compound  space group  system  theory  result
Cs4CdGa12Sb6P4  Cm, monoclinic  -  AMSET without the carriers' screening of phonons (r2SCAN's bands fitted to HSE06's, with spin-orbit coupling)  S (AMSET, ne = 10¹⁹ cm⁻³, T = 900 K) -453 μV K⁻¹; inverse electron lifetime due to polar phonons in the impurity-free crystal at 900 K 51.9 per ps
NaSc2PS2(01-18) slab  R-3m, rhombohedral  -  r2SCAN+rVV10  VBM depth below vacuum 4.40 eV
Zr13Tc2  I4/m, tetragonal  -  r2SCAN  atomic volume 21.8 Å³/atom
Si2C  P42/ncm, tetragonal  temperature: 900, bands: hse06, carriers: holes, doping: 19  strained cells' stresses (r2SCAN)  longitudinal elastic constant cl (input to AMSET) 293 GPa
LiFe4InO8  F-43m, cubic  temperature: 300, grain: 50  Boltzmann equation in PET-OMat, on a structure that the potential relaxed and DFT didn't  mean phonon thermal conductivity κph at room temperature and 50 nm grain size from the Boltzmann transport equation with a machine-learned interatomic potential 4.78 W m⁻¹ K⁻¹
Cu3AgP8  P21/c  -  r2SCAN  calculated band-gap energy 0.83 eV
BaCaN4  C2/m  -  r2SCAN  atomic volume 15.6 Å³/atom
ZnSi2Se  R3m  temperature: 300, grain: 20  HSE06  component of the lattice thermal conductivity tensor along c at room temperature (DFT-HSE06, BTE) 17.98 W m⁻¹ K⁻¹